First-principles data

Calculations on the Si diffusion hop via the Si³⁺-O-Si⁴⁺ bridge in Si(001)/SiO2 interface model A (across 28, ∠Si-O-Si = 167°) at a strain of +8.0% with PET-MAD (a learned potential) yield a reaction energy of the hop of 3.26 eV and a migration energy of 3.26 eV. With PET-MAD (a learned potential), we obtain for a Σ5(210) grain boundary in Rh with B in hole 3 and C for its tight atom a GB segregation energy E_seg per defect of 0.19 eV and a grain-boundary free volume of 1.14 angstrom.